Calculated properties

amorphous SiO2 surface bearing 4.1 OH groups per nm², reaction O-H* + Mo(MeCp)(CO)2(NO) → O-Mo(CO)2(NO)* + MeCpH (Mo(MeCp)(CO)2(NO) = dicarbonyl(methylcyclopentadienyl)(nitrosyl)molybdenum) at a full inhibitor layer of (dimethylamino)trimethylsilane (bound by SiMe3(NMe2) + H* → SiC3H9* + C2H7N; 2.8 per nm²), simulation cell cross-section 1.45 nm²
functional: HSE06-D3(BJ)//r2SCAN+rVV10
remark: not checked against measurements; a higher saddle may lie on the way; a structure isn't fully relaxed; from a constrained structure, not a true saddle; one patch of a glass that a learned potential made; the slab has a lower form
saddle-point energy relative to the isolated reactants: 3.16 eV
energy barrier with respect to the adsorbed state: 3.81 eV
ΔETS = ETS(with inhibitor) − ETS(without inhibitor), best site on each surface: 2.62 eV

Ru(0001), with a quarter layer of O in hcp hollows (2×2), reaction [C4H9S]* + Ru(EtCp)2 → EtCp* + [C4H9S]Ru(EtCp) (Ru(EtCp)2 = bis(ethylcyclopentadienyl)ruthenium) at a full inhibitor layer of butanethiol (bound by BuSH → C4H9S* + ½ H2; 5.7 per nm²), less one molecule per cell,, 1.76 nm² cell
functional: optB88-vdW//r2SCAN+rVV10
remark: not checked against measurements; an inhibitor lifts off the surface, over an unknown barrier; from a constrained structure, not a true saddle; the reference layer relaxed to a lower form
saddle-point energy relative to the isolated reactants: 4.22 eV
energy barrier with respect to the adsorbed state: 5.04 eV

bare TiN(100) surface, reaction NiCp2 → C10H9Ni* + H* (by C-H scission, with the H going to the surface's N; NiCp2 = bis(cyclopentadienyl)nickel), simulation cell cross-section 1.16 nm²
functional: rev-vdW-DF2//r2SCAN+rVV10
remark: r2SCAN+rVV10 missed its lab check on barriers; a higher saddle may lie on the way; a lower path may exist
saddle-point energy relative to the isolated reactants: -0.43 eV

amorphous HfO2 surface bearing 6.7 OH groups per nm², reaction O-[C6H15Si]* + Hf(NMe2)4 → O-Hf(NMe2)3* + [C6H15Si]NMe2 (Hf(NMe2)4 = tetrakis(dimethylamido)hafnium) at a full inhibitor layer of butyl(dimethylamino)dimethylsilane (bound by SiMe2(nBu)(NMe2) + H* → SiC6H15* + C2H7N; 2.5 per nm²), less one molecule per cell,, simulation cell cross-section 1.19 nm²
functional: r2SCAN+rVV10
remark: not checked against measurements; from a constrained structure, not a true saddle; one patch of a glass that a learned potential made
saddle-point energy relative to the isolated reactants: 1.12 eV
energy barrier with respect to the adsorbed state: 1.81 eV